Calculated properties

PBEsol on r²SCAN+rVV10 geometries predicts that an unsupported 6-cation-layer ZrO2 (-111) slab cleaved from the monoclinic P21/c phase (with 2 H2O taken up on each face, doped with 2 N for O and 1 O vacancy per 44 Å² cell, dopants in the second cation layer) (remark: not checked against measurements; sensitive to the arrangement of H) has a change on doping in the vacuum-level step (face near the dopants minus far face) of 0.21 eV.
r²SCAN on r²SCAN+rVV10 geometries predicts that an unsupported 6-cation-layer HfO2 (-111) slab cleaved from the monoclinic P21/c phase (with 2 H2O taken up on each face, doped with 2 N for O and 1 O vacancy per 44 Å² cell, dopants in the outermost cation layer) (remark: not checked against measurements; sensitive to the arrangement of H) has a change on doping in the vacuum-level step (face near the dopants minus far face) of -0.79 eV.
r²SCAN+rVV10 predicts that a free-standing (101) film of 6 cation layers cut from tetragonal (P42/nmc) ZrO2 (indexed on a 3.6 × 3.6 × 5.2 Å cell, with 2 H2O taken up on each face, doped with 1 Al for Zr and 1 interstitial H per 45 Å² cell, dopants in the second cation layer) (remark: not checked against measurements; sensitive to the arrangement of H) has a change on doping in the vacuum-level step (face near the dopants minus far face) of -0.09 eV.
PBEsol on r²SCAN+rVV10 geometries gives a freestanding (111)-oriented ZrO2 thin film 6 cation layers thick, cut from the ferroelectric orthorhombic Pca2_1 phase (polar axis ∥ c, 1×2 cell (92 Å²), per cell: 2 OH⁻ added on the (+) face, as many H⁺ on the (−) face, 2 mid-film Zr replaced by La, 1 O vacancy) (remark: not checked against measurements; sensitive to the arrangement of H; its sign can depend on which middle layer the dopants took) a change on doping in the vacuum-level step (polarization's positive face minus polarization's negative face) of -0.73 eV.
LDA on r²SCAN+rVV10 geometries predicts that a freestanding (111)-oriented HfO2 thin film 6 cation layers thick, cut from the ferroelectric orthorhombic Pca2_1 phase (polar axis c, with 1 × (OH⁻ added on the positive face and H⁺ added on the negative face), doped with 1 La for Hf and 1 interstitial H per 45 Å² cell, dopants in the middle layers) (remark: not checked against measurements; sensitive to the arrangement of H; its sign can depend on which middle layer the dopants took) has a change on doping in the vacuum-level step (polarization's positive face minus polarization's negative face) of -0.16 eV.
r²SCAN+rVV10 gives an unsupported 6-cation-layer Hf0.5Zr0.5O2 (001) slab cleaved from the monoclinic P21/c phase (Hf and Zr in alternate planes, 2×1 cell, bare, doped with 1 Ce for Hf per 53 Å² cell, dopants in the middle layers) (remark: not checked against measurements; its sign can depend on which middle layer the dopants took) a change on doping in the vacuum-level step (face with the higher vacuum level before doping minus face with the lower vacuum level before doping) of 0.02 eV.